compound  system  functional  remark  Mo 3d5/2 core-level binding energy (CLBE, Fermi-level reference, aligned to one measured peak) [eV]  molybdenum 3d5/2 core-electron binding energy shift (ΔCEBE) from the same level in the substrate [eV]
clean Mo(110) surface  surface Mo atom (bonded to H and 10 Mo; level with the adsorbate-free surface's top heavy atom; one of 3 alike) beside reacted HBr (split into Br (on Mo) and H (on Mo)), areal coverage of 0.89 per square nanometer  PBEsol ΔSCF on r2SCAN+rVV10 geometries  other products may be lower  227.72  -0.17